DFT results

Formula & System & Method & Remark & Shortest Fe-Fe distance within the cluster [Å] & Shortest distance to a surface H atom [Å] & Net Bader charge on the cluster [e] & Net Hirshfeld spin moment on the cluster [μB] & Adhesion energy against the free cluster frozen in this shape (positive if bound) [eV] \\
\hline
3-atom iron cluster adsorbed on the hydrogen-passivated 4H-SiC(0001) surface (one H per outermost Si) & lowest form found, including any reaction with the surface & r²SCAN+rVV10 & it reacts with the surface, and a lower structure may well be missing & 2.26 & 1.70 & 1.55 & 9.5 & 3.64 \\